With r²SCAN+rVV10, we obtain for tetragonal Li2AgAsSe4 (I-4) an average electron effective mass of 1.10 m0. Calculations on BaSi6 (Im-3m) with r²SCAN yield a plasma frequency of 4.02 eV, an RMS Fermi velocity of 6.80 ×10⁵ m/s and a product of electrical resistivity ρ and carrier mean free path λ of 21.7 ×10⁻¹⁶ Ω m². With r²SCAN, we obtain for cubic WFeGe (F-43m) a number of 4p electrons per germanium atom in filled states of 3.1 and an occupied Ge 4p band centre relative to the VBM of -3.58 eV. Calculations on tetragonal Fe5Si2B (I4/mcm) with r²SCAN yield a ρ_calc of 6.85 g/cm3. Calculations on Cu3In3SiSe8 (P-4) with r²SCAN+rVV10 yield a bulk-to-shear modulus ratio of 2.37, a vl of 3.93 km/s, a shear sound velocity of 2.04 km/s, a Debye velocity of 2.28 km/s, a ΘD of 235 K and a κ_min of 0.53 W/m-K. Calculations on hexagonal Ti4ZnSnN2 (P-6m2) with r²SCAN yield a product of resistivity and electron mean free path along the least favourable axis of 35.4 ×10⁻¹⁶ Ω m². With r²SCAN+U+rVV10, we obtain for monoclinic Zn2MnI6 (C2/m) a convex hull distance ΔE_hull of 41 meV/atom, a ρ_calc of 4.91 g/cm3 and a SOC-corrected formation energy of -0.674 eV per atom. Calculations on triclinic C20H22Ag2F12O4S4 (P-1) with r²SCAN+rVV10 yield a formation energy from the elements of -0.60 eV per atom. With r²SCAN+rVV10, we obtain for monoclinic Tl2YUSe4 (P2/m) a magnitude of the U spin magnetic moment with spin-orbit coupling of 2.46 Bohr magnetons. With r²SCAN, we obtain for rhombohedral Sr2CaNi9 (R-3m) a magnetic moment of 0.27 μB/atom. Calculations on monoclinic Cs2Au2Hg (C2/c) with r²SCAN+SOC yield a hole-band spin splitting of 0.00 meV, a valence-band spin-splitting coefficient α of 0.00 eV Å, a spin splitting of the conduction band of 0.00 meV and a coefficient α of the linear-in-k spin splitting in the conduction band of 0.00 eV Å. Calculations on orthorhombic La2Au (Pnma) with r²SCAN yield a modulus of elasticity in shear of 14.5 GPa, an elastic modulus (E) of 39.3 GPa, a Poisson ratio of 0.36, a ρ_calc of 8.58 g/cm3, a bulk modulus of 45.2 GPa and an AU of 0.51. Calculations on triclinic C20H22B2N2O14 (P-1) with HSE yield a theoretical smallest valence-to-conduction band separation at the same k-point of 3.95 eV and a theoretical electronic band gap Eg with SOC included of 3.63 eV. With r²SCAN, we obtain for rhombohedral Ba3Pd8Bi (R3m) a product of resistivity and electron mean free path along the least favourable axis of 75.5 ×10⁻¹⁶ Ω m². With r²SCAN+SOC, we obtain for tetragonal K4Al2Nb11O20F (I4/mmm) a hole-band spin splitting of 0.00 meV, a valence-band spin-splitting coefficient α of 0.00 eV Å, a spin splitting of the conduction band of 0.00 meV and a coefficient α of the linear-in-k spin splitting in the conduction band of 0.00 eV Å. With r²SCAN, we obtain for cubic Hf2CoCu (Fm-3m) an electronic density of states N(EF) with SO coupling of 0.57 per eV per atom and a cohesion energy calculated with SO coupling of 5.39 eV per atom. Calculations on Ta8VGa2 (C2/m) with r²SCAN yield a number of 4p electrons per gallium atom in filled states of 2.6 and a mean energy of the filled gallium 4p states measured from the Fermi level of -3.04 eV. Calculations on monoclinic CuZrTe2 (P21/m) with r²SCAN+rVV10 yield a formation energy from the elements of -0.70 eV per atom. Calculations on trigonal CaAu2Zn2In (P-3m1) with r²SCAN yield an EFG Vzz (Ca) of -0.31 ×10²¹ V/m², a Ca quadrupolar asymmetry parameter ηQ of 0.00, a modulus of the calcium nuclear quadrupole coupling e²Qq/h of 0.305 MHz, a highest Ca NQR frequency of 0.065 MHz, an EFG Vzz (Zn) of 7.44 ×10²¹ V/m² and a Zn quadrupolar asymmetry parameter ηQ of 0.00. With r²SCAN, we obtain for PdAgAu2 (P4/mmm) an average partial charge on palladium by Bader partitioning of 0.00 e, an average partial charge on silver by Bader partitioning of 0.28 e and an average partial charge on gold by Bader partitioning of -0.14 e. Calculations on rhombohedral BaZnCr2O8 (R-3) with r²SCAN yield a number of 5p electrons per barium atom in filled states of 5.9, an occupied Ba 5p band centre relative to the VBM of -10.36 eV, a number of 3d electrons per zinc atom in filled states of 9.9, an occupied Zn 3d band centre relative to the VBM of -3.91 eV, a number of 3d electrons per chromium atom in filled states of 3.9 and an occupied Cr 3d band centre relative to the VBM of -3.63 eV. Calculations on Ni4RhPt5 (P4/mmm) with r²SCAN yield an optical absorption per unit volume of a small spherical particle in water between 400 and 700 nm of 12 μm²/μm³ and an optical absorption per unit volume of a small spherical particle in water between 700 and 1350 nm of 2.8 μm²/μm³. With r²SCAN+rVV10, we obtain for monoclinic Cs3Ce2NpTe6 (C2/m) a nearest-neighbour bond length d(Np–Te) of 3.19 Å, a nearest-neighbour bond length d(Ce–Te) of 3.21 Å and a nearest-neighbour bond length d(Cs–Te) of 3.80 Å. With r²SCAN, we obtain for In3HfF9 (Cc) a nearest-neighbour bond length d(Hf–F) of 1.98 Å and a nearest-neighbour bond length d(In–F) of 2.08 Å.